NiInCr4S8 (space group F-43m, No. 216) by r²SCAN => largest atomic magnetic moment 2.73 Bohr magnetons, saturation magnetic polarisation Js 0.00 T
Cs5RbO (space group Immm, No. 71) by r2SCAN+rVV10 (remark: the magnetic order is undecided) => largest atomic magnetic moment 0.06 Bohr magnetons, saturation magnetic polarisation Js 0.00 T